Formula, Space group, System, Method, Remark, Result
V10Ge7, P-31m, -, r²SCAN+SOC, -, DOS near E_F (about ±0.4 eV) 0.725 states/eV per atom
triclinic Pd13Rh2, P-1, -, PBEsol, -, DOS near E_F (about ±0.4 eV) 1.697 states/eV per atom
TaWS2Te2, P-6m2, -, r²SCAN+D3(BJ), doubtful: a reported test of magnetic order or of stability may not show what is said of it, DOS near E_F (about ±0.4 eV) 0.625 states/eV per atom
monoclinic Mo3NbS7Se, Cm, "neutral vacancy on the molybdenum sublattice (next to 5 S and 1 Se), 24-atom cell", r2SCAN, "doubtful: the cell, or its vacuum, may be too small for this result", DOS near E_F (about ±0.4 eV) 0.410 states/eV per atom
Ti6ZnGa, P4/mmm, "neutral Zn-on-Ti antisite (next to 4 Ga and 8 Ti), 32-atom cell", PBEsol, -, DOS near E_F (about ±0.4 eV) 1.114 states/eV per atom
hexagonal Pd2YSi, P63/mmc, -, r2SCAN, -, DOS near E_F (about ±0.4 eV) 0.474 states/eV per atom
hexagonal In2CuCo, P6/mmm, "lead on the indium site (next to 6 Cu), 1 in 18", PBEsol, -, DOS near E_F (about ±0.4 eV) 0.710 states/eV per atom; spin polarization near the Fermi level -51.33 %; total magnetization of the cell 8.617 Bohr magnetons; largest atomic spin magnetic moment 0.989 Bohr magnetons
Rh2CoAl4, P4/mmm, -, MS0, -, DOS near E_F (about ±0.4 eV) 0.405 states/eV per atom